Calculated properties

| formula | space group | system | functional | remark | maximum zone-center phonon frequency (no LO-TO splitting) [cm⁻¹] |
|---|---|---|---|---|---|
| GeSeSnTe | #160 | - | LDA | without LO-TO splitting | 170 |
| CsCl-type OsTi | - | - | r²SCAN | without LO-TO splitting | 230 |
| L12 TiPt3 | Pm-3m | - | SevenNet-0 (machine-learned potential) | without LO-TO splitting | 130 |
| AlCo6Cu | #123 | - | MACE-MPA-0 (machine-learned potential) | without LO-TO splitting | 292 |
| BiGeSbTe4 | - | two-dimensional structure, -2% biaxial strain in its plane | PBE | without LO-TO splitting | 187 |
| RbPbI2Br | P4/mmm | - | PET-OMAD-S (machine-learned potential) | without LO-TO splitting | 97 |
| Na2NiCl4 | I41/amd | - | PET-OMat-S (machine-learned potential) | without LO-TO splitting | 263 |
| Hg2S2SeZn | #44 | - | PET-OMat-S (machine-learned potential) | without LO-TO splitting | 285 |